r²SCAN run on Ni3AgCu2O6 (C2/m, #12) finished: average distance from Cu to its 2 nearest neighbors = 1.838 Å, average distance from Ag to its 2 nearest neighbors = 2.013 Å
LDA+U run on BiVO3(100) slab (Pnma, #62), film 11.2 angstroms in thickness (remark: doubtful: it includes the strain energy of another functional's geometry) finished: surface formation energy = 1.57 J/m²
rev-vdW-DF2 run on rhombohedral BiBaO3 (R-3, #148), Ir dopant on a Bi site (site 2 of 2), on 1 of 8 sublattice sites finished: total magnetization of the cell = 2 μ_B, largest local spin magnetic moment μ_spin = 1.145 μ_B
SevenNet-0 (machine-learned potential) run on Pt4SeS3O16 (Imm2) (remark: doubtful: it relaxed to a cell whose proportions differ from the given one's by over 8%) finished: maximum zone-centre phonon frequency ω_max of the modelled cell = 988.0 cm^-1, mixing energy relative to PtSeO4 and PtSO4 in the Cmcm structure = -1.211 meV per atom
r²SCAN run on RhBa2 (P-3m1, #164) finished: atomic volume = 43.7 Å^3/atom
PBEsol run on Y2Sb(001) slab (Pnma, #62), film 14.4 angstroms in thickness finished: work function φ = 3.58 eV
MACE-MPA-0 (machine-learned potential) run on CdAu2O4 (I41/a, #88) finished: compression modulus = 102 GPa
r²SCAN+rVV10 run on AgZn2GaSe4 (I-42m) finished: calculated max. energy gap near EF = 1.285 eV, calculated HOMO-LUMO gap = 1.285 eV